Compound	Case	Method	Remark	10 eV total electron ionisation (EI) cross-section [Å²]	12 eV total electron ionisation (EI) cross-section [Å²]	15 eV total electron ionisation (EI) cross-section [Å²]	20 eV total electron ionisation (EI) cross-section [Å²]	30 eV total electron ionisation (EI) cross-section [Å²]	50 eV total electron ionisation (EI) cross-section [Å²]
gaseous AuMe(C2H4)	name: (ethylene)(methyl)gold	binary-encounter-Bethe (BEB) theory on G0W0 levels//ωB97X-D3(BJ)	not checked against measurements	0.236	1.16	3.18	6.74	11.7	15.5
gaseous GeI4	name: germanium tetraiodide	binary-encounter-Bethe (BEB) theory on G0W0 levels//ωB97X-D3(BJ)	not checked against measurements	0.153	2.96	8.13	14.7	22.0	25.5
gaseous MoHCl2	name: dichlorohydridomolybdenum	binary-encounter-Bethe (BEB) theory on G0W0 levels//ωB97X-D3(BJ)	not checked against measurements	0.0891	0.459	2.36	5.60	9.52	12.3
gaseous Co(OH)2	name: dihydroxocobalt	binary-encounter-Bethe (BEB) theory on G0W0 levels//ωB97X-D3(BJ)	not checked against measurements	0.00311	0.163	0.983	2.48	4.65	6.81